First-principles data

* tetragonal NbRu₅Si₄ [P4/mmm]: DFT (PBEsol) elastic constant C44 67.14 GPa, Poisson's ratio (Hill) 0.340, longitudinal wave velocity of the polycrystalline aggregate 6.623 km/s, transverse wave speed cT in a polycrystalline solid 3.261 km/s, Debye temperature from elastic constants 464.7 K
* cubic ZrCu₂In [Fm3̄m], at 4 GPa: DFT (PBEsol) elastic constant C44 87.37 GPa, Poisson's ratio (Hill) 0.321, longitudinal wave velocity of the polycrystalline aggregate 5.117 km/s, transverse wave speed cT in a polycrystalline solid 2.629 km/s, Debye temperature from elastic constants 351.4 K
* tetragonal Sc₂RuCo [P4/mmm]: SevenNet-0 (machine-learned potential) elastic constant C44 25.93 GPa, Poisson's ratio (Hill) 0.400, longitudinal wave velocity of the polycrystalline aggregate 5.468 km/s, transverse wave speed cT in a polycrystalline solid 2.232 km/s, Debye temperature from elastic constants 298.6 K
* tetragonal Cs₂TlCl₅ [I4mm]: PET-OMAD-S (machine-learned potential) elastic constant C44 1.34 GPa, Poisson's ratio (Hill) 0.389, longitudinal wave velocity of the polycrystalline aggregate 1.870 km/s, transverse wave speed cT in a polycrystalline solid 0.796 km/s, Debye temperature from elastic constants 81.44 K
* cubic Ag₃NbS₄ [P4̄3m]: vdW-DF elastic constant C44 4.97 GPa, Poisson's ratio (Hill) 0.340, longitudinal wave velocity of the polycrystalline aggregate 3.079 km/s, transverse wave speed cT in a polycrystalline solid 1.516 km/s, Debye temperature from elastic constants 164.9 K
* tetragonal BeZnSi₂Bi₄ [I4̄]: DFT (PBEsol) elastic constant C44 32.35 GPa, Poisson's ratio (Hill) 0.279, longitudinal wave velocity of the polycrystalline aggregate 3.410 km/s, transverse wave speed cT in a polycrystalline solid 1.889 km/s, Debye temperature from elastic constants 205.3 K
* tetragonal FeCoNi₂ [P4/mmm]: MACE-MPA-0 (machine-learned potential) elastic constant C44 128.5 GPa, Poisson's ratio (Hill) 0.288, longitudinal wave velocity of the polycrystalline aggregate 6.192 km/s, transverse wave speed cT in a polycrystalline solid 3.376 km/s, Debye temperature from elastic constants 500.9 K
* NaAg2ScCl6 [R3]: PET-OMat-S (machine-learned potential) elastic constant C44 6.70 GPa, Poisson's ratio (Hill) 0.390, longitudinal wave velocity of the polycrystalline aggregate 3.293 km/s, transverse wave speed cT in a polycrystalline solid 1.397 km/s, Debye temperature from elastic constants 161.0 K
* trigonal NbW₂AlN₄ [P3m1]: PET-OMat-S (machine-learned potential) (remark: doubtful: the cell is unstable against strain in DFT) elastic constant C44 12.30 GPa, Poisson's ratio (Hill) 0.431
* tetragonal IrCo₄ [I4/m]: PET-OMat-S (machine-learned potential) elastic constant C44 139.5 GPa, Poisson's ratio (Hill) 0.212, longitudinal wave velocity of the polycrystalline aggregate 4.659 km/s, transverse wave speed cT in a polycrystalline solid 2.816 km/s, Debye temperature from elastic constants 408.5 K
* tetragonal Li₂SrTiO₄ [I4̄2m]: MACE-MPA-0 (machine-learned potential) elastic constant C44 34.72 GPa, Poisson's ratio (Hill) 0.290, longitudinal wave velocity of the polycrystalline aggregate 6.003 km/s, transverse wave speed cT in a polycrystalline solid 3.266 km/s, Debye temperature from elastic constants 467.2 K
* hexagonal TiIrP [P6̄2m]: DFT (PBEsol) elastic constant C44 89.75 GPa, Poisson's ratio (Hill) 0.319, longitudinal wave velocity of the polycrystalline aggregate 5.878 km/s, transverse wave speed cT in a polycrystalline solid 3.030 km/s, Debye temperature from elastic constants 422.0 K
* ScTlGeCl6 [P312]: PET-MAD-S 1.6 (machine-learned potential) elastic constant C44 6.71 GPa, Poisson's ratio (Hill) 0.374, longitudinal wave velocity of the polycrystalline aggregate 2.760 km/s, transverse wave speed cT in a polycrystalline solid 1.239 km/s, Debye temperature from elastic constants 132.8 K
* rhombohedral Ta₂W₄Mo [R3̄m]: EAM (force field) elastic constant C44 114.7 GPa, Poisson's ratio (Hill) 0.299, longitudinal wave velocity of the polycrystalline aggregate 4.933 km/s, transverse wave speed cT in a polycrystalline solid 2.644 km/s, Debye temperature from elastic constants 346.2 K
* cubic Co₃AgC [Pm3̄m]: DFT (PBEsol) elastic constant C44 81.78 GPa, maximum local spin moment 0.763 μB, Poisson's ratio (Hill) 0.317, longitudinal wave velocity of the polycrystalline aggregate 6.280 km/s, transverse wave speed cT in a polycrystalline solid 3.250 km/s, Debye temperature from elastic constants 492.5 K
* MnCuAl [P4/nmm]: SevenNet-0 (machine-learned potential) elastic constant C44 96.34 GPa, Poisson's ratio (Hill) 0.333, longitudinal wave velocity of the polycrystalline aggregate 6.353 km/s, transverse wave speed cT in a polycrystalline solid 3.181 km/s, Debye temperature from elastic constants 465.0 K
* AlNO4 [I-4]: MACE-MPA-0 (machine-learned potential) elastic constant C44 31.90 GPa, Poisson's ratio (Hill) 0.290, longitudinal wave velocity of the polycrystalline aggregate 6.502 km/s, transverse wave speed cT in a polycrystalline solid 3.537 km/s, Debye temperature from elastic constants 522.8 K
* TiOsCoGa [F-43m]: DFT (PBEsol) elastic constant C44 122.7 GPa, Poisson's ratio (Hill) 0.298, longitudinal wave velocity of the polycrystalline aggregate 5.713 km/s, transverse wave speed cT in a polycrystalline solid 3.064 km/s, Debye temperature from elastic constants 432.8 K
* TiHf2Ga [P4/mmm]: PET-OMat-S (machine-learned potential) elastic constant C44 67.55 GPa, Poisson's ratio (Hill) 0.289, longitudinal wave velocity of the polycrystalline aggregate 4.087 km/s, transverse wave speed cT in a polycrystalline solid 2.226 km/s, Debye temperature from elastic constants 278.0 K
* rhombohedral Ga₅Al₂P₃Sb₄ [R3m]: PET-OMAD-S (machine-learned potential) elastic constant C44 27.17 GPa, Poisson's ratio (Hill) 0.282, Vickers hardness predicted by an empirical model 4.584 GPa, longitudinal wave velocity of the polycrystalline aggregate 4.613 km/s, transverse wave speed cT in a polycrystalline solid 2.543 km/s, Debye temperature from elastic constants 289.2 K
* tetragonal Li₂TlBiO₄ [I4̄2m]: HSE06 hybrid DFT elastic constant C44 21.50 GPa
* Tl2SnSTe2 [P3m1]: PET-OMAD-S (machine-learned potential) elastic constant C44 14.98 GPa, Poisson's ratio (Hill) 0.369, longitudinal wave velocity of the polycrystalline aggregate 2.749 km/s, transverse wave speed cT in a polycrystalline solid 1.254 km/s, Debye temperature from elastic constants 137.7 K
* tetragonal Cd₃Pt₄In [I4/mmm]: PET-OMAD-S (machine-learned potential) elastic constant C44 63.15 GPa, Poisson's ratio (Hill) 0.351, longitudinal wave velocity of the polycrystalline aggregate 3.845 km/s, transverse wave speed cT in a polycrystalline solid 1.843 km/s, Debye temperature from elastic constants 241.0 K
* cubic MgTiPdIn [F4̄3m]: HSE06 hybrid DFT elastic constant C44 56.89 GPa, Poisson's ratio (Hill) 0.368
* TiCoBi [F-43m]: DFT-LDA elastic constant C44 48.91 GPa, Poisson's ratio (Hill) 0.318, longitudinal wave velocity of the polycrystalline aggregate 4.747 km/s, transverse wave speed cT in a polycrystalline solid 2.452 km/s, Debye temperature from elastic constants 317.3 K
* tetragonal Ti₂MoGa [P4/mmm]: PET-OMAD-S (machine-learned potential) elastic constant C44 55.87 GPa, Poisson's ratio (Hill) 0.328, longitudinal wave velocity of the polycrystalline aggregate 5.481 km/s, transverse wave speed cT in a polycrystalline solid 2.772 km/s, Debye temperature from elastic constants 372.7 K
* CdZn3S2Te2 [R3m]: PET-OMat-S (machine-learned potential) elastic constant C44 15.99 GPa, Poisson's ratio (Hill) 0.316, longitudinal wave velocity of the polycrystalline aggregate 3.824 km/s, transverse wave speed cT in a polycrystalline solid 1.985 km/s, Debye temperature from elastic constants 222.8 K
* tetragonal KLiMgS₂ [I4̄m2]: PET-OMAD-S (machine-learned potential) elastic constant C44 3.33 GPa, Poisson's ratio (Hill) 0.311
* rhombohedral InBNP [R3m]: PET-OMAD-S (machine-learned potential) elastic constant C44 42.91 GPa, Poisson's ratio (Hill) 0.288, longitudinal wave velocity of the polycrystalline aggregate 6.484 km/s, transverse wave speed cT in a polycrystalline solid 3.537 km/s, Debye temperature from elastic constants 490.4 K
* rhombohedral ordered Ge₀.₁Si₀.₉ [R3m]: PET-MAD-S 1.6 (machine-learned potential) elastic constant C44 48.93 GPa, Poisson's ratio (Hill) 0.237, Vickers hardness predicted by an empirical model 8.243 GPa, longitudinal wave velocity of the polycrystalline aggregate 7.732 km/s, transverse wave speed cT in a polycrystalline solid 4.540 km/s, Debye temperature from elastic constants 548.4 K
* tetragonal MgNiSi [P4/nmm]: PET-OMAD-S (machine-learned potential) elastic constant C44 34.87 GPa, Poisson's ratio (Hill) 0.323, longitudinal wave velocity of the polycrystalline aggregate 5.751 km/s, transverse wave speed cT in a polycrystalline solid 2.942 km/s, Debye temperature from elastic constants 399.0 K
* Nb2Ru3Co [R-3m]: MACE-MPA-0 (machine-learned potential) elastic constant C44 46.23 GPa, Poisson's ratio (Hill) 0.397, longitudinal wave velocity of the polycrystalline aggregate 5.439 km/s, transverse wave speed cT in a polycrystalline solid 2.245 km/s, Debye temperature from elastic constants 308.3 K